Compound; Symmetry; Method; Remark; Bulk modulus B [GPa]; measured
Gd1 Pb1 Zn1; P6₃/mmc, hexagonal; SevenNet-l3i5 (machine-learned potential); doubtful: it relaxed to a cell whose proportions differ from the given one's by over 8%; 52; -
MgCd2NiO4; P3m1; SevenNet-0 (machine-learned potential); -; 93; -
As2 Ga3 Sb1; Imm2, orthorhombic; DFT-PBEsol; -; 61; -
ordered Cd₀.₅Zn₀.₅Al₂O₄; F4̄3m, cubic; MACE-MPA-0 (machine-learned potential); -; 175; -
GaAlPSb; Pmm2; DFT (r2SCAN); -; 68; -
gamma-CuI; F-43m; GFN1-xTB (tight binding); -; 53; bulk modulus 35.5 GPa
Al1 Bi1 Ga2 P4; Pm, monoclinic; GFN1-xTB (tight binding); -; 57; -
HfTa2C3; I4/mmm; DFT-PBE; -; 296; -
Ca1 Ge1 Mg1 Se3; P6̄, hexagonal; PET-OMat-S (machine-learned potential); -; 41; -
alpha-elemental tin; -; DFT-PBEsol; -; 42; bulk modulus 42.6 GPa (α (diamond cubic))
ordered LiCl₀.₇₅Br₀.₂₅; Cmmm, orthorhombic; DFT-PBE; -; 32; -
Al1 Ga4 In1 P6; R3, rhombohedral; GFN1-xTB (tight binding); -; 71; -